Calculated properties

crystal  symmetry  system  functional  remark  closest germanium–selenium distance, charge state +4 [Å]  displacement of Ge from the lattice site in charge state +4 [Å]  closest germanium–zinc distance, charge state +2 [Å]  displacement of Ge from the lattice site in charge state +2 [Å]  closest germanium–zinc distance, charge state +1 [Å]  displacement of Ge from the lattice site in charge state +1 [Å]
MgZnSe2  P-4m2  Ge on Se's site, an ordered alloy  DD-RSH-CAM  this charge state isn't settled  2.53  2.14  2.40  1.77  2.69  0.15